YAlS3 [Pm-3m], at 2.5 GPa / DFT-r2SCAN / atomic volume 19 Å^3/atom
ZrTa₂ [Fd-3m] / MACE-MPA-0 (machine-learned potential) / atomic volume 20 Å^3/atom